First-principles data

| Compound | System | Functional | Remark | Largest opening diameter after removal of the most weakly bound molecule [angstrom] | Fractional surface coverage by the molecules' van der Waals spheres | Largest pinhole diameter [angstrom] | Average height of each molecule's highest atom above the surface [angstrom] |
|---|---|---|---|---|---|---|---|
| bare W(110) | full inhibitor layer of hexafluoroacetylacetone (enol) (bound by Hhfac → C5HO2F6* + ½ H2), 1.48 nm² cell, 2.0 molecules per nm² | r²SCAN+rVV10 | - | 5.0 | 0.83 | 2.6 | 4.3 |
| clean ruthenium (0001) surface | full inhibitor layer of 1,3-diisopropylimidazol-2-ylidene (bound by IiPr → C9H15N2* + ½ H2), 1.57 nm² supercell, coverage of 1.9 molecules/nm² | r²SCAN+rVV10 | - | 6.1 | 0.93 | 1.7 | 5.0 |
| clean molybdenum (110) surface | full inhibitor layer of pyridine (bound by pyridine → C5H4N* + ½ H2), 1.54 nm² supercell, coverage of 4.6 molecules/nm² | r²SCAN+rVV10 | - | 1.5 | 0.93 | 1.1 | 5.1 |
| clean copper (111) surface | full inhibitor layer of imidazole (bound by imidazole → C3H3N2* + ½ H2), 1.48 nm² supercell, coverage of 6.1 molecules/nm² | r²SCAN+rVV10 | - | 2.4 | 0.98 | 0.5 | 4.9 |
| β-Si3N4(0001) with 6.0 OH/nm² and 6.0 NH/nm² | full inhibitor layer of trimethoxy(propyl)silane (bound by Si(nPr)(OMe)3 + H* → SiC5H13O2* + CH4O), 1.50 nm² supercell, coverage of 2.0 molecules/nm² | r²SCAN+rVV10 | the slab has a lower form; this layer may not form | 5.3 | 0.93 | 1.1 | 4.2 |
| a-HfO2 slab with 6.7 surface OH per nm² | full inhibitor layer of isopropanol (bound by iPrOH + OH* → C3H7O* + H2O), 1.19 nm² supercell, coverage of 5.0 molecules/nm² | r²SCAN+rVV10 | one patch of a glass that a learned potential made; the full layer is unfavourable at 200 °C and 100 Pa | 1.9 | 0.91 | 1.8 | 2.8 |
| bare amorphous Al2O3 substrate | full inhibitor layer of aniline (bound by aniline → C6H6N* + H*), 1.11 nm² supercell, coverage of 2.7 molecules/nm² | r²SCAN+rVV10 | one patch of a glass that a learned potential made | 6.0 | 0.68 | 4.4 | 5.5 |